DFT results

HSE06 predicts that substitutional calcium on the sodium site (Ca_Na) in Na2AuSb (#63) (remark: further charges may be stable) has a (1+/0) donor level above the valence band of 0.67 eV and a (1+/0) donor level below the conduction band of 0.00 eV.
r2SCAN predicts that a neutral beryllium vacancy (V_Be) in wurtzite BeO (#186) (beryllium chemical potential at its upper limit) has a formation energy before relaxation of 10.10 eV and a change in total magnetic moment of 2 Bohr magnetons.
DD-RSH-CAM gives substitutional aluminum on the magnesium site (Al_Mg) in MgZnTe2 (#122) a (1+/1-) transition level above the valence band of 2.76 eV and a (1+/1-) transition level below the conduction band of 0.60 eV.
HSE06 predicts that the (10-11) surface of BaMgNiF6 (P-31c) (ending in F over F and Mg, from the bulk band edges) has an ionisation energy of 8.04 eV.
r2SCAN predicts that a randomly substituted solid solution of MnxSc1−xIrSi (x = 0.75) (#62) has a cell volume per atom of 14.7 Å^3/atom.
HSE06 predicts that a hydrogen–vacancy defect pair (H_i–V_Ge) in rutile GeO2 (#136) (remark: the host may rearrange around v_Ge–H_i(0); v_Ge–H_i can rearrange into a lower defect; the host may rearrange around v_Ge(-1); v_Ge can rearrange into a lower defect) has a complex binding energy (V_Ge[1-] + H_i[1+] -> (V_Ge–H_i)[0], positive means attraction) of 2.39 eV.
HSE06 gives the (001) InPO4·2H2O surface (#14) (H (out of OH2) termination above OH (out of OH2), O, O, P, InOH, O2H, O2H, InOH, P, O, O and OH2, from the bulk band edges) an electron affinity χ of 2.99 eV.
r2SCAN+rVV10 with HSE06 band edges predicts that substitutional fluorine on the tellurium site (F_Te) in Sc2Te3 (#70) (Wyck. 16e, frac. coords 0.38 0.12 0.12, defect's lowest-energy growth limit) has an E_form (EF at midgap) of 1.21 eV.
r2SCAN with HSE06 band edges gives substitutional calcium on the potassium site (Ca_K) in KSrCoH6 (#216) (remark: further charges may be stable) a number of unpaired spins in charge state +1 of 0.00 and a number of unpaired spins in charge state 0 of 1.
r2SCAN with HSE06 band edges gives substitutional magnesium on the indium site (Mg_In) in Sr3InRhO6 (#167) (remark: further charges may be stable) a PL FWHM (300 K, electron capture, initial charge 0) of 0.53 eV.
r2SCAN with HSE06 band edges predicts that antisite nitrogen on the silicon sublattice (N_Si) in Ba3Ca2Si2N6 (#15) (optimal growth conditions for forming the defect) has an E_form (EF at midgap) of 4.11 eV.
r2SCAN gives the (110) NdMnB4 surface (#55) (NdB termination above B) an outward relaxation of surface B atoms relative to the slab center of -0.18 Å and an outward relaxation of surface Nd atoms relative to the slab center of 0.03 Å.